First-principles data

Q: What does LAK on r²SCAN geometries give for an O atom (bonded to 1 In, 1 Ga and 1 Zn; to 1 In, 1 Ga and 2 Zn without the defect; 2.79 Å from the defect) at an O vacancy holding one H (charge -1; as H on metal; the missing O was bonded to 2 In and 1 Ga; nearest metals In at 1.4 Å, In at 2.1 Å, Ga at 2.7 Å, Ga at 3.2 Å and Zn at 3.2 Å) in underdense amorphous InGaZnO<sub>4</sub> of density 5.53 g/cm³ (remark: such values missed their lab check; a learned potential made the glass; it may ionize in a larger cell; metals trap two of the electrons, and in HSE06 such forms are almost never as stable as charge +1)?
A: The ¹⁷O quadrupolar coupling constant C_Q is 4.82 MHz.